DFT-r2SCAN predicts that Ge2Ru2Yb (1 0 0) (space group I4/mmm) (slab thickness = 4.2 Å) has an E_surf of 1.9 J/m^2.
r²SCAN+D3(BJ) predicts that ordered Mg0.5Hg0.5Te (1 1 0) (space group I-42d) (slab thickness = 9.1 Å) has an E_surf of 0.4 J/m^2.